Task: estimate the PBEsol on r2SCAN+rVV10 geometries result for a short-circuited IrO$_{2}$(100)/Hf$_{0.5}$Zr$_{0.5}$O$_{2}$(001)/IrO$_{2}$(100) capacitor with a polar Pca2_1 film and O-terminated electrodes (8 cation planes thick, ordered alloy, rutile IrO2 strained to fit the film, abrupt single-domain model, polarization counted from cubic fluorite, with 1/2 O removed for each outermost cation at its top interface, polarized toward the top interface) (remark: not checked against measurements; an electrode reconstructed; the film became distorted at an interface; the reference film became distorted at an interface; includes any change in the interface's reconstruction).
Answer: uncorrected reaction energy for oxygen loss from the stoichiometric interface, referred to O$_{2}$ at 0 K 2.92 eV per O removed